DFT results

Formula; Functional; Remark; Mass density ρ_m [g/cm³]; Young's modulus E [GPa]; Cation coordination number (mean); Mean bond length [Å]; Formation energy per atom (E_form) [eV atom⁻¹]
amorphous Sn16.9In15.8Zn4.9O62.4; r²SCAN+rVV10; a learned potential made the glass; 6.688; 112; 5.61; 2.098; -1.76
amorphous Hf20.6Al16.8O55.1N7.5; r²SCAN+rVV10; a learned potential made the glass; 7.168; 147; 5.39; 1.999; -3.24